Computed values

With MS2, we obtain for LiHg2TlSe2S2 (C2, #5) (remark: doubtful: it includes the strain energy of another functional's geometry) a mixing enthalpy with respect to I-42m LiHg2TlS4 and I-42m LiHg2TlSe4 of 1.489 meV atom⁻¹.